LDA run on SnW₂S₄Se₂, neutral Sn-on-Se antisite defect (Sn_{Se}) (8-fold site) in a sheet, supercell size: 27 atoms (remark: doubtful) finished: electron affinity = 5.2 eV
r²SCAN run on (010) ordered Bi₂S₂.₅Se₀.₅ surface (#12), 6.1-Å-thick slab finished: electron affinity = 4.6 eV
r2SCAN+D3(BJ) run on AlGeTe3, sheet finished: electron affinity = 3.9 eV
LDA run on GaSF (Pnnm), sheet, 1 layer finished: electron affinity = 5.1 eV
LDA run on Sn₂TeSe₆, neutral Te-on-Sn antisite defect (Te_{Sn}) in a sheet, supercell size: 27 atoms finished: electron affinity = 5.2 eV
HSE run on (112̄0) GaIn₂NSb₂ surface (#156), 8.2-Å-thick slab (remark: doubtful: this k-mesh is coarse for a metal) finished: electron affinity = 4.4 eV
vdW-DF-C09 run on TlCdSb (Pnma), (010) surface, 9.9 Å film finished: electron affinity = 3.7 eV
LDA run on BaTaRhO6 (P312), (11-20) surface, 10.5 Å film finished: electron affinity = 6.0 eV
HSE run on WV2O6 (P42/mnm), (001) surface, 17.2 Å film (remark: doubtful: the cells may differ in a second way, such as a distortion that only some of them made, so their differences needn't come from the stated change) finished: electron affinity = 3.7 eV
GGA-PBEsol run on (001) TiK₂Br₄I₂ surface (#12), 12.5-Å-thick slab finished: electron affinity = 4.7 eV
rev-vdW-DF2 run on (100) BiCa₄Te₂Br surface (#139), 12.5-Å-thick slab finished: electron affinity = 3.0 eV
EV93 run on (010) GaAuS₂ surface (#9), 16.8-Å-thick slab finished: electron affinity = 3.5 eV
GGA-PBEsol run on ZnBeS₂, (010)-oriented film, film thickness ca. 12 Å, Miller–Bravais indices {10-10} in the hexagonal parent, Se substitution at the outermost S positions finished: electron affinity = 3.0 eV
r²SCAN run on PdN₂O₆, isolated sheet finished: electron affinity = 5.4 eV
r²SCAN run on (010) YHOS surface (#11), 5.8-Å-thick slab finished: electron affinity = 2.0 eV
GGA-PBEsol run on (100) TlHBr₂ surface (#140), 14.7-Å-thick slab finished: electron affinity = 3.7 eV
BEEF-vdW run on (010) Sn₆S₂SeTe₃ surface (#12), 12.9-Å-thick slab finished: electron affinity = 4.0 eV
HSE12 run on (010) HgNaSe surface (#12), 13.4-Å-thick slab finished: electron affinity = 2.7 eV
r²SCAN run on Al2AsSb (P3m1), (11-20) surface, 4.2 Å film finished: electron affinity = 3.7 eV
r2SCAN+rVV10 run on (110) AlIn₂P₃ surface (#36), 11.9-Å-thick slab finished: electron affinity = 3.7 eV
r²SCAN run on Cd3Hg2STe4 (P1), (010) surface, 4.5 Å film finished: electron affinity = 3.5 eV
r²SCAN run on (110) NiRuTi₂Sb₂ surface (#122), 6.3-Å-thick slab finished: electron affinity = 4.1 eV
HISS run on (100) AlGa₄N₃P₂ surface (#5), 15.4-Å-thick slab finished: electron affinity = 4.6 eV
TPSS run on (110) ordered Ga₀.₅Al₀.₅Sb surface (#29), 10.6-Å-thick slab finished: electron affinity = 4.1 eV
BLYP run on (100) Cu₂GeSSe₂ surface (#36), 17.3-Å-thick slab finished: electron affinity = 4.1 eV
PBEsol+D3 run on (112̄0) ZnCsAs surface (#187), 8.4-Å-thick slab finished: electron affinity = 1.7 eV
r2SCAN+rVV10+SOC run on PbAt₂ (#166), isolated sheet, 2 monolayers finished: electron affinity = 4.3 eV
GGA-PBEsol run on (100) CuNa₂CsS₂ surface (#139), 7.4-Å-thick slab (remark: doubtful: the cells may differ in a second way, such as a distortion that only some of them made, so their differences needn't come from the stated change) finished: electron affinity = 2.2 eV
rMS-RPBEl run on (112̄0) PdY₂As₂ surface (#186), 4.2-Å-thick slab finished: electron affinity = 3.3 eV
vdW-DF3-opt2 run on (010) ordered GeSe₀.₅Te₀.₅ surface (#8), 6.1-Å-thick slab finished: electron affinity = 4.5 eV
r2SCAN+rVV10 run on CaCuAs (P-6m2), (11-20) surface, 4.1 Å film finished: electron affinity = 3.1 eV
HSE run on (100) Ba₄SbBiO surface (#107), 10.4-Å-thick slab finished: electron affinity = 1.7 eV